Computed values

compound & case & functional & remark & 0 K bond dissociation energy [eV] \\
\hline
gas-phase dissociation AlCl2(NHtBu) → AlCl(NHtBu) + Cl & - & ωB97M-V//ωB97X-D3(BJ) & not checked against measurements & 5.17 \\
InH3(PH3) → InH3 + PH3 (gas phase) & - & CCSD(T)//ωB97X-D3(BJ) & not checked against measurements & 0.39 \\
gas-phase dissociation Ta(SiMe3)F4 → Ta(SiMe3)F3 + F & - & B2GP-PLYP-D3(BJ)//ωB97X-D3(BJ) & not checked against measurements & 6.15 \\
gas-phase dissociation 1,3-C4H6 → CH2CHCCH2 + H & parent molecule: 1,3-butadiene & CCSD(T)//ωB97X-D3(BJ) & not checked against measurements & 4.31 \\
the gas-phase dissociation Mo(O)H2 → MoH2 + O & - & B2GP-PLYP-D3(BJ)//ωB97X-D3(BJ) & not checked against measurements & 6.64 \\
gas-phase dissociation nHexNH2 → CH3CH2CH2CH2CH2CH2NH + H & parent molecule: hexylamine & CCSD(T)//ωB97X-D3(BJ) & not checked against measurements & 4.23 \\
gas-phase dissociation TiCpMe3 → TiCpMe2 + CH3 & - & ωB97M-V//ωB97X-D3(BJ) & not checked against measurements & 2.28 \\
PtO(OH) → Pt(OH) + O (gas phase) & - & r²SCAN-D4//ωB97X-D3(BJ) & not checked against measurements & 4.84 \\
HfClBr3 → HfClBr2 + Br (gas phase) & - & B2GP-PLYP-D3(BJ)//ωB97X-D3(BJ) & not checked against measurements & 4.62 \\
CI2 → CI + I (gas phase) & - & ωB97M-V//ωB97X-D3(BJ) & not checked against measurements & 1.99 \\
Rh(NH2)3 → Rh(NH2)2 + NH2 (gas phase) & - & B2GP-PLYP-D3(BJ)//ωB97X-D3(BJ) & not checked against measurements & 3.05 \\
the gas-phase dissociation Ni(CO)3(NMe3) → Ni(CO)3 + NMe3 & - & B2GP-PLYP-D3(BJ)//ωB97X-D3(BJ) & not checked against measurements & 1.26 \\
gas-phase dissociation ZnEt(OEt) → Zn(OEt) + C2H5 & - & PBE0-D3(BJ)//ωB97X-D3(BJ) & not checked against measurements & 2.83 \\
gas-phase dissociation ZrCpH2 → ZrCpH + H & - & CCSD(T)//ωB97X-D3(BJ) & not checked against measurements & 2.98 \\
gas-phase dissociation Mo(O)EtCl → Mo(O)Et + Cl & - & r²SCAN-D4//ωB97X-D3(BJ) & not checked against measurements; a ground state's spin is unsure & 4.56 \\
AlCl(NH3) → Al(NH3) + Cl (gas phase) & - & r²SCAN-D4//ωB97X-D3(BJ) & not checked against measurements; a structure keeps a stray imaginary mode & 5.09 \\
gas-phase dissociation InMe(SMe) → In(SMe) + CH3 & - & PBE0-D3(BJ)//ωB97X-D3(BJ) & not checked against measurements & 0.90 \\
NiO(OH) → Ni(OH) + O (gas phase) & - & B2GP-PLYP-D3(BJ)//ωB97X-D3(BJ) & not checked against measurements; spin-contaminated; an electronic state is unsure & 3.91 \\
InF2 → InF + F (gas phase) & - & r²SCAN-D4//ωB97X-D3(BJ) & not checked against measurements & 2.76 \\
GaCl(OH) → Ga(OH) + Cl (gas phase) & - & PBE0-D3(BJ)//ωB97X-D3(BJ) & not checked against measurements & 2.23 \\
the gas-phase dissociation SiCl2(OH) → SiCl2 + OH & - & r²SCAN-D4//ωB97X-D3(BJ) & not checked against measurements & 3.74 \\
gas-phase dissociation Si(vinyl)F → SiF + C2H3 & - & r²SCAN-D4//ωB97X-D3(BJ) & not checked against measurements & 3.44 \\
gas-phase dissociation InMe2(nBu) → InMe2 + nBu & - & B2GP-PLYP-D3(BJ)//ωB97X-D3(BJ) & not checked against measurements & 2.52 \\
gas-phase dissociation Mo(O)EtCl → MoOCl + C2H5 & - & CCSD(T)//ωB97X-D3(BJ) & not checked against measurements; some of this molecule's thresholds have a large triples correction; a ground state's spin is unsure & 2.70 \\
unimolecular gas-phase decomposition of Rh(NH3) to Rh + NH3 & - & ωB97M-V//ωB97X-D3(BJ) & not checked against measurements; a ground state's spin is unsure; an atom's spin-orbit lowering may be too small & 1.04 \\
the gas-phase dissociation PHCl → PH + Cl & - & B2GP-PLYP-D3(BJ)//ωB97X-D3(BJ) & not checked against measurements & 3.24 \\
gas-phase dissociation BMeF2 → BF2 + CH3 & - & PBE0-D3(BJ)//ωB97X-D3(BJ) & not checked against measurements & 4.57 \\
the gas-phase dissociation HfCl4 → HfCl3 + Cl & - & B2GP-PLYP-D3(BJ)//ωB97X-D3(BJ) & not checked against measurements & 5.25 \\
gas-phase dissociation AcOtBu → (CH3)3COC(O)CH2 + H & parent molecule: tert-butyl acetate & PBE0-D3(BJ)//ωB97X-D3(BJ) & not checked against measurements & 4.04 \\
gas-phase dissociation GaMe2(AsH3) → GaMe(AsH3) + CH3 & - & B2GP-PLYP-D3(BJ)//ωB97X-D3(BJ) & not checked against measurements & 1.49 \\
unimolecular gas-phase decomposition of Si(OH) to Si + OH & - & PBE0-D3(BJ)//ωB97X-D3(BJ) & not checked against measurements & 4.95 \\
gas-phase dissociation MoMeF5 → MoMeF4 + F & - & ωB97M-V//ωB97X-D3(BJ) & not checked against measurements & 3.11 \\